First-principles data

Within r2SCAN+rVV10, Br-adsorbed ZrN(100) (θ = 1.2 Br/nm², initially adsorbate-free surface) (0.84 nm² supercell) (remark: from a provisional projection) is found to have a mean Br-Zr ICOHP (added Br bonded to 1 Zr) of -3.77 eV and a mean Br-Zr bond order ICOBI (added Br bonded to 1 Zr) of 0.66.